Simulation summary

Calculations on (cyclopentadienyl)tris(dimethylamido)hafnium adsorbed on a full inhibitor layer of butyl(dimethylamino)dimethylsilane (bound by SiMe2(nBu)(NMe2) + H* → SiC6H15* + C2H7N; 2.5 per nm²), less one molecule per cell, on a-HfO2 slab with 6.7 surface OH per nm² (1.19 nm² cell, gas at 10 Pa) with transition-state theory on rev-vdW-DF2//r2SCAN+rVV10 (remark: not checked against measurements; one patch of a glass that a learned potential made; with estimated vibrations) yield a lg θeq for molecular adsorption at 250 °C, with no reactions considered of -8.0.

Calculations on methoxo(methyl)bis(methylcyclopentadienyl)hafnium adsorbed on a full inhibitor layer of butanethiol (bound by BuSH → C4H9S* + ½ H2; 6.1 per nm²) on Cu (111), bare (1.48 nm² cell, gas at 10 Pa) with transition-state theory on optB88-vdW//r2SCAN+rVV10 (remark: not checked against measurements; with estimated vibrations) yield a lg θeq for molecular adsorption at 250 °C, with no reactions considered of -8.3.

With transition-state theory on optB88-vdW//r2SCAN+rVV10, we obtain for tetrakis(dimethylamido)molybdenum adsorbed on a full inhibitor layer of acetylacetone (enol) (bound by Hacac + NH2* → C5H7O2* + NH3; 3.4 per nm²) on a-Si3N4 with 4.3 NH2/nm² and 4.3 NH/nm² (1.16 nm² cell, gas at 10 Pa) (remark: not checked against measurements; one patch of a glass that a learned potential made; the slab has a lower form; with estimated vibrations) a lg θeq for molecular adsorption at 250 °C, with no reactions considered of -4.8.

Calculations on bis(ethylcyclopentadienyl)ruthenium adsorbed on a full inhibitor layer of chlorotrimethylsilane (bound by SiMe3Cl → SiC3H8Cl* + ½ H2; 1.9 per nm²) on Ru (0001), bare (1.57 nm² cell, gas at 10 Pa) with transition-state theory on optB88-vdW//r2SCAN+rVV10 (remark: not checked against measurements; with estimated vibrations) yield a lg θeq for molecular adsorption at 250 °C, with no reactions considered of -1.1.

With transition-state theory on optB88-vdW//r2SCAN+rVV10, we obtain for H2 adsorbed on a full inhibitor layer of acetic acid (bound by AcOH → C2H3O* + O* + ½ H2; 3.9 per nm²) on bare Mo(110) (1.54 nm² cell, gas at 10 Pa) (remark: r2SCAN+rVV10 missed its lab check on layers' densities and losses) a lg θeq for molecular adsorption at 250 °C, with no reactions considered of -7.2.

Calculations on butanethiol adsorbed on Pt (111), bare (1.07 nm² cell, gas at 10 Pa) with transition-state theory on optB88-vdW//r2SCAN+rVV10 (remark: not checked against measurements; its electronic state is in doubt) yield a lg θeq for molecular adsorption at 250 °C, with no reactions considered of 0.0.

Calculations on MoCl5 adsorbed on a full inhibitor layer of aniline (bound by aniline → C6H6N* + H*; 2.7 per nm²), less one molecule per cell, on NiSi(010) without adsorbates, in the Pnma convention that takes b as the shortest axis (1.13 nm² cell, gas at 10 Pa) with transition-state theory on r2SCAN+rVV10 (remark: not checked against measurements; the slab has a lower form; with estimated vibrations) yield a lg θeq for molecular adsorption at 400 °C, with no reactions considered of 0.0.

Calculations on bis(tert-butylimido)bis(dimethylamido)molybdenum adsorbed on a full inhibitor layer of (dimethylamino)trimethylsilane (bound by SiMe3(NMe2) + H* → SiC3H9* + C2H7N; 2.8 per nm²), less one molecule per cell, on a-SiO2 slab with 4.1 surface OH per nm² (1.45 nm² cell, gas at 10 Pa) with transition-state theory on optB88-vdW//r2SCAN+rVV10 (remark: not checked against measurements; one patch of a glass that a learned potential made; the slab has a lower form; with estimated vibrations) yield a lg θeq for molecular adsorption at 250 °C, with no reactions considered of -6.6.

With transition-state theory on r2SCAN+rVV10, we obtain for isopropoxodimethylaluminium adsorbed on a full inhibitor layer of acetylacetone (enol) (bound by Hacac + OH* → C5H7O2* + H2O; 3.6 per nm²) on a-Al2O3 slab with 7.2 surface OH per nm² (1.11 nm² cell, gas at 10 Pa) (remark: not checked against measurements; one patch of a glass that a learned potential made; the slab has a lower form; with estimated vibrations) a lg θeq for molecular adsorption at 250 °C, with no reactions considered of -1.9.

Calculations on GeCl4 adsorbed on adsorbate-free Si(100) with p(2×2) dimer buckling (1.18 nm² cell, gas at 10 Pa) with transition-state theory on rev-vdW-DF2//r2SCAN+rVV10 (remark: this method missed its lab check on desorption; a lower, reacted state exists) yield a lg θeq for molecular adsorption at 250 °C, with no reactions considered of -8.1.

Calculations on Mo(CO)6 adsorbed on a full inhibitor layer of butylamine (bound by BuNH2 → C4H10N* + ½ H2; 6.1 per nm²) on W (110), bare (1.48 nm² cell, gas at 10 Pa) with transition-state theory on optB88-vdW//r2SCAN+rVV10 (remark: not checked against measurements; with estimated vibrations) yield a lg θeq for molecular adsorption at 250 °C, with no reactions considered of -9.1.

With transition-state theory on optB88-vdW//r2SCAN+rVV10, we obtain for H2 adsorbed on a full inhibitor layer of acetylacetone (enol) (bound by Hacac → C5H7O2* + ½ H2; 3.4 per nm²) on bare (100) face of TiN (1.78 nm² cell, gas at 10 Pa) (remark: r2SCAN+rVV10 missed its lab check on layers' densities and losses) a lg θeq for molecular adsorption at 250 °C, with no reactions considered of -8.7.

Calculations on PH3 adsorbed on bare Si0.5Ge0.5(100), with buckled dimers (p(2×2)) (1.22 nm² cell, gas at 10 Pa) with transition-state theory on optB88-vdW//r2SCAN+rVV10 (remark: not checked against measurements; one random arrangement of the alloy) yield a lg θeq for molecular adsorption at 250 °C, with no reactions considered of -2.0.

Calculations on MoCl5 adsorbed on a-TiO2 slab with 4.1 surface OH per nm² (1.46 nm² cell, gas at 10 Pa) with transition-state theory on rev-vdW-DF2//r2SCAN+rVV10 (remark: not checked against measurements; includes a surface proton's move; one patch of a glass that a learned potential made) yield a lg θeq for molecular adsorption at 250 °C, with no reactions considered of -3.6.

With transition-state theory on rev-vdW-DF2//r2SCAN+rVV10, we obtain for tetrakis(dimethylamido)molybdenum adsorbed on amorphous Ta2O5 with 4.7 OH per nm² (1.27 nm² cell, gas at 10 Pa) (remark: not checked against measurements; one patch of a glass that a learned potential made; the slab has a lower form) a lg θeq for molecular adsorption at 250 °C, with no reactions considered of -9.3.

With transition-state theory on r2SCAN+rVV10, we obtain for MoF6 adsorbed on amorphous Si2N2O with 1.7 NH2, 3.4 OH and 3.4 NH per nm² (1.18 nm² cell, gas at 10 Pa) (remark: not checked against measurements; includes a surface proton's move; one patch of a glass that a learned potential made; the slab has a lower form) a lg θeq for molecular adsorption at 250 °C, with no reactions considered of -2.9.

With transition-state theory on rev-vdW-DF2//r2SCAN+rVV10, we obtain for HfCl4 adsorbed on a full inhibitor layer of 3-hexyne (bound by hexyne + H* → C6H11*; 2.8 per nm²), less one molecule per cell, on Cu2O(100) slab with 5.6 bridge-bonded OH per nm² (native Cu oxide model) (1.43 nm² cell, gas at 10 Pa) (remark: not checked against measurements; with estimated vibrations) a lg θeq for molecular adsorption at 250 °C, with no reactions considered of -3.7.